First-principles data

## NaGa2PTe2 (Amm2)
HSEsol results
computed energy band gap: 0.72 eV

## tetragonal BaNiS<sub>2</sub> (P4/nmm)
HSE06 results
computed energy band gap: 0.82 eV

## monoclinic ThTeSe<sub>2</sub> (P2<sub>1</sub>/m)
HSE06 results
computed energy band gap: 1.38 eV

## TiIrZnAl (F-43m)
HSE06 results
computed energy band gap: 0.71 eV

## trigonal Bi<sub>2</sub>Sb<sub>4</sub>Te<sub>7</sub>Se<sub>2</sub> (P-3m1)
r2SCAN+D4 results
computed energy band gap: 0.15 eV

## tetragonal ordered Sr<sub>0.2</sub>Ca<sub>0.8</sub>O (I4/m)
HSE06 results
computed energy band gap: 5.17 eV

## tetradymite-type Hf<sub>2</sub>PTe<sub>2</sub> (R-3m)
r²SCAN results
computed energy band gap: 0.00 eV

## tetragonal KMnF<sub>5</sub> (P4/mmm)
HSE06 results
computed energy band gap: 3.77 eV

## tetragonal Cs<sub>2</sub>PbCl<sub>4</sub> (I4/mmm)
HSEsol results
computed energy band gap: 3.17 eV

## orthorhombic BeMnCrS<sub>4</sub> (Pnma)
r²SCAN results
computed energy band gap: 0.00 eV

## trigonal CaCd<sub>2</sub>AsP (P3m1)
HSEsol results
computed energy band gap: 1.23 eV

## monoclinic Sc<sub>5</sub>N<sub>3</sub>S<sub>3</sub> (Cm)
HSE06 results
computed energy band gap: 1.53 eV

## Fr2ZrCdPo4 (C2)
r2SCAN+rVV10 results
computed energy band gap: 1.86 eV

## tetragonal Mg<sub>2</sub>SnS<sub>4</sub> (I-4)
DD-RSH-CAM with spin-orbit coupling results
computed energy band gap: 4.02 eV
experimental value: Mg2SnS4 (orthorhombic, Pnma): band gap 2.05 eV (approximate)

## Ca₃EuH₂N₂ (R3̄m)
r²SCAN results
computed energy band gap: 0.00 eV

## Pt2SeBr2 (Immm)
HSE06 results
computed energy band gap: 1.92 eV